DFT results

When a surface Si atom (bonded to 3 Si, and to N of the adsorbate; 0.4 Å below the adsorbate-free surface's top heavy atom) beside intact adsorbed Co(CO)3(NO) on clean Si(100)-p(2×2) surface with asymmetric dimers (surface coverage 0.85 nm⁻²) is calculated with HSE06 ΔSCF on r2SCAN+rVV10 geometries (remark: its lab check passed, but had no case like this), the core-level Si 2p3/2 binding energy (from the vacuum level of the adsorbate-free surface, calibrated to one measured line) is 104.72 eV and the core-level Si 2p3/2 binding-energy shift (relative to the substrate's own line) is 0.43 eV. When a Si atom (in Cl4Si2; bonded to 3 Cl and Si) of the adsorbed product of the step O-H* + O-Si(SiCl3)Cl2* → (O)2Si(SiCl3)Cl* + HCl (earlier: Si2Cl6 binds at O-H and loses Cl as HCl; SiCl3 = trichlorosilyl) on OH-terminated amorphous SiO$_{2}$ (4.1 OH nm⁻²) (surface coverage 0.69 nm⁻²) is calculated with r2SCAN ΔSCF on r2SCAN+rVV10 geometries (remark: its lab check passed, but had no case like this; one small patch, and a learned potential made the glass; the surface is metastable, as it has a lower form; the product may have lower forms), the core-level Si 2p3/2 binding energy (from the vacuum level of the adsorbate-free surface, calibrated to one measured line) is 108.43 eV, the core-level Si 2p3/2 binding-energy shift (relative to the substrate's own line) is -0.43 eV, the initial-state part of the Si 2p3/2 shift (relative to the substrate's own line) is 0.26 eV and the final-state (screening) part of the Si 2p3/2 shift (relative to the substrate's own line) is -0.69 eV. We ran r2SCAN ΔSCF on r2SCAN+rVV10 geometries on a surface Si atom (bonded to 3 N, and to Cl of the adsorbate; 0.4 Å below the adsorbate-free surface's top heavy atom) beside intact adsorbed SiCl4 on clean β-Si$_{3}$N$_{4}$(0001) slab (surface coverage 0.67 nm⁻²) (remark: its lab check passed, but had no case like this; the surface is metastable, as it has a lower form; at best metastable, as a reacted form is lower) and found that its core-level Si 2p3/2 binding energy (from the vacuum level of the adsorbate-free surface, calibrated to one measured line) is 108.25 eV, its core-level Si 2p3/2 binding-energy shift (relative to the substrate's own line) is 1.44 eV, its initial-state part of the Si 2p3/2 shift (relative to the substrate's own line) is 1.53 eV and its final-state (screening) part of the Si 2p3/2 shift (relative to the substrate's own line) is -0.09 eV. When a Si atom (bonded to H, and to 3 Ru of the surface) of intact adsorbed SiH2 on adsorbate-free Ru(0001) (surface coverage 0.99 nm⁻²) is calculated with PBEsol ΔSCF on r2SCAN+rVV10 geometries (remark: its lab check passed, but had no case like this; partly dissociated, with a bond stretched by over 18%; at best metastable, as a reacted form is lower), the core-level Si 2p3/2 binding energy (from the Fermi level, calibrated to one measured line) is 99.32 eV. When a surface Si atom (bonded to Si and 3 Ti, and to C of the adsorbate; 0.1 Å above the adsorbate-free surface's top heavy atom) beside intact adsorbed W(CO)6 on bare C54-TiSi2(001) (coverage 0.64 per nm²) is calculated with RPBE ΔSCF on r2SCAN+rVV10 geometries (remark: its lab check passed, but had no case like this; the thin slab distorts; the surface is metastable, as it has a lower form; at best metastable, as a reacted form is lower), the core-level Si 2p3/2 binding energy (from the Fermi level, calibrated to one measured line) is 99.41 eV and the core-level Si 2p3/2 binding-energy shift (relative to the substrate's own line) is 0.33 eV. We ran RPBE ΔSCF on r2SCAN+rVV10 geometries on a surface Si atom (bonded to 4 Ni and Si, and to O of the adsorbate; level with the adsorbate-free surface's top heavy atom) beside intact adsorbed MeOH on clean NiSi(010) (Pnma setting, b the shortest axis) (surface coverage 0.89 nm⁻²) (remark: its lab check passed, but had no case like this; the thin slab distorts; the surface is metastable, as it has a lower form) and found that its core-level Si 2p3/2 binding energy (from the Fermi level, calibrated to one measured line) is 100.08 eV and its core-level Si 2p3/2 binding-energy shift (relative to the substrate's own line) is 0.41 eV. When a surface Si atom (bonded to 3 Co and 2 Si, and to F of the adsorbate; 0.1 Å below the adsorbate-free surface's top heavy atom) beside reacted MoF6 (split into F4Mo (on Co and Si) and 2 × F (on Si)) on pristine CoSi$_{2}$(111) terminated by a complete Si–Co–Si triple layer (surface coverage 0.91 nm⁻²) is calculated with RPBE ΔSCF on r2SCAN+rVV10 geometries (remark: its lab check passed, but had no case like this; other products may be lower), the core-level Si 2p3/2 binding energy (from the Fermi level, calibrated to one measured line) is 100.11 eV and the core-level Si 2p3/2 binding-energy shift (relative to the substrate's own line) is 0.61 eV. We ran r2SCAN ΔSCF on r2SCAN+rVV10 geometries on a Si atom (bonded to N and 3 C) of intact adsorbed SiMe3(NMe2) on OH-terminated amorphous Al$_{2}$O$_{3}$ (7.2 OH nm⁻²) (surface coverage 0.90 nm⁻²) (remark: its lab check passed, but had no case like this; one small patch, and a learned potential made the glass; the surface is metastable, as it has a lower form) and found that its core-level Si 2p3/2 binding energy (from the vacuum level of the adsorbate-free surface, calibrated to one measured line) is 106.32 eV. When a Si atom (in H4NSi3; bonded to 2 H and N, and to 2 Ir of the surface) of reacted trisilylamine (split into H4NSi3 (on Ir and O) and 5 × H (on Ir)) on Ir(111)-(2×2)-O (θ = 1/4, fcc sites) (surface coverage 0.98 nm⁻²) is calculated with RPBE ΔSCF on r2SCAN+rVV10 geometries (remark: its lab check passed, but had no case like this; other products may be lower), the core-level Si 2p3/2 binding energy (from the Fermi level, calibrated to one measured line) is 100.05 eV. When a surface Si atom (bonded to 3 Ge, and to Hf of the adsorbate; level with the adsorbate-free surface's top heavy atom) beside the adsorbed product of the step Si-H* + HfCl4 → Si-HfCl3* + HCl on Si0.5Ge0.5(100)-(2×1), with one H on each dimer atom (coverage 0.82 per nm²) is calculated with r2SCAN ΔSCF on r2SCAN+rVV10 geometries (remark: its lab check passed, but had no case like this; one random arrangement of the alloy; the product may have lower forms), the core-level Si 2p3/2 binding energy (from the vacuum level of the adsorbate-free surface, calibrated to one measured line) is 103.66 eV, the core-level Si 2p3/2 binding-energy shift (relative to the substrate's own line) is -0.30 eV, the initial-state part of the Si 2p3/2 shift (relative to the substrate's own line) is -0.33 eV and the final-state (screening) part of the Si 2p3/2 shift (relative to the substrate's own line) is 0.03 eV. When a Si atom (in C2H6Si; bonded to 2 C, and to 3 Cu of the surface) of the adsorbed product of the step SiMe3* → SiMe2* + Me* (earlier: SiMe3(NMe2) dissociates at its bond to NMe2) on bare Cu(111) (coverage 1.14 per nm²) is calculated with r2SCAN ΔSCF on r2SCAN+rVV10 geometries (remark: its lab check passed, but had no case like this; the product may have lower forms), the core-level Si 2p3/2 binding energy (from the Fermi level, calibrated to one measured line) is 99.15 eV.